{"compound": "Ir2InSi", "space_group": "#10", "method": "r2SCAN", "nearest neighbours (Ir–Si) [Å]": 2.46, "nearest neighbours (Ir–In) [Å]": 2.79}